Computed values

Crystal	Space group	Theory	Remark	In2GaAlSb4–In2GaAlAs4 mixing energy (Pmm2 endmembers as reference) [meV per atom]
In4Ga2Al2Sb3As5	Amm2	DFT-r2SCAN	doubtful: it includes the strain energy of another functional's geometry	21.41